DFT results

With LAK on r²SCAN geometries, we obtain for a Zn atom (bonded to 4 O; 3.82 Å from the defect) at interstitial H (charge -1; as a hydroxyl; nearest metals Zn at 2.4 Å, Zn at 2.4 Å, Ga at 2.5 Å, Zn at 2.9 Å and Zn at 3.1 Å) in amorphous Ga-Zn oxide (Ga:Zn = 1:2) (remark: such values missed their lab check; a learned potential made the glass; metals trap two of the electrons, and in HSE06 such forms are almost never as stable as charge +1; includes a lasting rearrangement of the glass; the sign means little, as η is near 1) a ⁶⁷Zn quadrupolar coupling constant C_Q of 17.0 MHz.